First-principles data

| Crystal | System | Theory | Remark | Result |
|---|---|---|---|---|
| (2×1)-reconstructed Si(100) carrying one H on every dimer atom | etch step (*Si)SiF3 + HCl(g) → *SiH + SiClF3(g) (HCl breaking the last Si-Si back bond; once the site has reacted with 2 HF), 1.18 nm² supercell | ωB97M-V//r2SCAN+rVV10 with a CCSD(T) cluster correction | r2SCAN+rVV10 missed its lab check on barriers; a lower path may exist; other bonds change too | activation barrier (from the adsorbed state) 2.16 eV; transition-state energy (relative to the separated reactants) 1.97 eV; reverse barrier (from the adsorbed products) 2.34 eV |
| GaCl3 on an amorphous SiO2 film surface with [OH] = 4.1 nm⁻² | 0.69 intact molecules per nm² | RPBE-D3//r2SCAN+rVV10 | the same calculation in r2SCAN+rVV10 missed its lab check; one small patch, and a learned potential made the glass; counts from the monomer, though the vapour can be largely dimers; the surface is metastable, as it has a lower form | adsorption energy (negative if bound) -1.05 eV |
| fourth transition state in the aqueous cleavage of the Si-N bond of Si(OH)3-NHSiH3 (a cluster model of silicon nitride) by NH3 | 3 further explicit waters, etchant at 1 mol/L, associative path; at this point: Si-N breaks | ωB97M-V/SMD//B3LYP-D4 | - | Si-N Wiberg bond order (bond to the leaving group) 0.17; intrinsic atomic orbital charge on the central Si 1.82 e; intrinsic atomic orbital charge on the leaving N -0.98 e |
| glassy InGaZnO4 | In atom (with a share of the trapped electrons; neighbours O at 2.07, 2.19, 2.33 and 2.43 Å; nearest metal In at 2.92 Å; 2.65 Å from the defect) at interstitial H (charge -1; as a hydroxyl; nearest metals Zn at 2.4 Å, Ga at 2.6 Å, In at 2.6 Å, In at 2.9 Å and Zn at 3.2 Å) | LAK ΔSCF on r2SCAN geometries | not checked against measurements; a learned potential made the glass; it may ionize in a larger cell; metals trap two of the electrons, and in HSE06 such forms are almost never as stable as charge +1; includes a lasting rearrangement of the glass; without the cell's charged background, about 0.2 eV higher per unit of positive charge | core-level In 3d binding-energy shift (relative to its element's mean in the defect-free film) -0.58 eV |